DFT results

## Mg4Zn3O7 in R-3m, +1.5% uniaxial strain along [0001]
PBEsol results
hole mass (harmonic mean over directions): 1.108 m_e
energy relative to the unstrained cell: 1.786 meV/atom
uniaxial stress, positive in tension: 4.230 GPa

## Ba2SrTi3O9 in Pm, monoclinic
LDA results
remark: doubtful
hole mass (harmonic mean over directions): 1.264 m_e

## O (oxygen) in P3221, trigonal
vdW-DF-C09 results
hole mass (harmonic mean over directions): 3.352 m_e

## cubic potassium niobium oxide
WC results
remark: doubtful
hole mass (harmonic mean over directions): 1.418 m_e

## K2SbNbO6 in Pmm2, orthorhombic, (100)-plane biaxial strain: -1%
PBEsol results
remark: doubtful
hole mass (harmonic mean over directions): 1.164 m_e

## Ga4AlP5 in Imm2, orthorhombic, -3.6% biaxial strain in (001), no Poisson relaxation
PBE results
hole mass (harmonic mean over directions): 0.250 m_e
energy relative to the unstrained cell: 33.65 meV/atom
mean in-plane stress, positive in tension: -7.592 GPa

## YLuSi2O7 in C2, +0.8% uniaxial strain along [001]
PBE results
remark: doubtful
hole mass (harmonic mean over directions): 2.671 m_e

## cubic perovskite cesium cadmium fluoride
PBE results
remark: doubtful
hole mass (harmonic mean over directions): 1.134 m_e

## LaLuO3 (lanthanum lutetium oxide) in P3m1, trigonal
r²SCAN results
hole mass (harmonic mean over directions): 1.253 m_e

## Ga3Se2S in Cm, monoclinic
LDA results
hole mass (harmonic mean over directions): 0.234 m_e

## TiSiO4 (titanium orthosilicate) in C2, monoclinic, +2% biaxial strain in (001), no Poisson relaxation
PBEsol results
remark: doubtful
hole mass (harmonic mean over directions): 1.769 m_e
energy relative to the unstrained cell: 12.80 meV/atom

## WMoS4 in R3m, rhombohedral, uniaxially strained by +3% along [11-20]
PBE+D3(BJ) results
hole mass (harmonic mean over directions): 0.606 m_e
energy relative to the unstrained cell: 9.821 meV/atom
uniaxial stress, positive in tension: 6.015 GPa

## LaSb5O12 in R-3m, rhombohedral, (0001)-plane biaxial strain: +0.5%
LDA results
remark: doubtful
hole mass (harmonic mean over directions): 1.933 m_e

## laffittite (AgHgAsS3)
PBE results
hole mass (harmonic mean over directions): 1.147 m_e

## LiNbO3-type magnesium metasilicate, (0001)-plane biaxial strain: +1.2%
r²SCAN results
hole mass (harmonic mean over directions): 1.814 m_e

## Cu4InGa3O8 in P-3m1
PBEsol results
remark: doubtful
hole mass (harmonic mean over directions): 3.175 m_e